DFT results

crystal & space group & theory & n(Cu 3d) per atom summed over filled states & barycentre of the filled part of the Cu 3d band referenced to the Fermi energy [eV] & n(Ga 4s) per atom summed over filled states & barycentre of the filled part of the Ga 4s band referenced to the Fermi energy [eV] & n(Ga 4p) per atom summed over filled states & barycentre of the filled part of the Ga 4p band referenced to the Fermi energy [eV] \\
\hline
Ga$_{7}$CuCa$_{2}$ & P$\bar{4}$m2 & r2SCAN & 9.7 & -3.18 & 1.1 & -6.90 & 2.4 & -3.49 \\